Simulation summary

Sc8Ge4TeSe3 [R-3m] / PBEsol / isotropic shear modulus μ (Hill approximation) 43.88 GPa / polycrystalline Young's modulus (Hill) 111.2 GPa / c11 130.7 GPa / c12 49.08 GPa / c13 57.87 GPa / c33 125.8 GPa
orthorhombic FeInSi₂ (iron indium silicide) [Cmcm] / SevenNet-0 (machine-learned potential) (remark: doubtful: it relaxed to a cell whose proportions differ from the given one's by over 8%) / isotropic shear modulus μ (Hill approximation) 15.57 GPa / polycrystalline Young's modulus (Hill) 44.53 GPa / ν (Hill average) 0.430 / polycrystalline longitudinal sound velocity 4.582 km s⁻¹ / S-wave velocity of the polycrystalline material 1.603 km s⁻¹ / elastic-constant Debye temperature TD 217.4 K
tetragonal Mn₄Co₂SnSi (manganese cobalt tin silicide) [P4̄m2] / PET-OMat-S (machine-learned potential) / isotropic shear modulus μ (Hill approximation) 85.13 GPa / polycrystalline Young's modulus (Hill) 222.8 GPa / c11 328.0 GPa / c12 88.24 GPa / c13 167.8 GPa / c33 243.1 GPa
orthorhombic Li₂SiTe₃ [Imm2] / r²SCAN (remark: doubtful: the cell is unstable against strain in DFT) / isotropic shear modulus μ (Hill approximation) 8.45 GPa / polycrystalline Young's modulus (Hill) 22.85 GPa / ν (Hill average) 0.351 / polycrystalline longitudinal sound velocity 3.045 km s⁻¹ / S-wave velocity of the polycrystalline material 1.458 km s⁻¹ / elastic-constant Debye temperature TD 157.9 K